Calculated properties

r²SCAN on r²SCAN+rVV10 geometries predicts that a surface Hf atom (bonded to 6 O, and to N of the adsorbate; 1.8 Å below the adsorbate-free surface's top heavy atom; one of 2 alike) beside the adsorbed product of the step O-Zr(NMe2)3* + H2O → O-Zr(NMe2)2(OH)* + HNMe2 (earlier: Zr(NMe2)4 binds at O-H and loses NMe2 as HNMe2) on hydroxylated (1̄11) surface of monoclinic HfO₂ with 2.3 terminal and 2.3 bridging OH groups per nm² (adsorbed at an areal density of 0.76/nm²) (remark: the product may have lower forms) has a Bader charge of Hf (ground state) of 2.64 e, a Bader charge of Hf (with the core hole, counting its charge) of 2.76 e and a range of the initial-state Hf 4f7/2 shifts over the like atoms (highest less lowest) of 0.06 eV.